Zr₆Ni₂₀P₁₃ (#174) was studied in DFT-r2SCAN, where its shear modulus equals 91 GPa and its Young's modulus equals 239 GPa.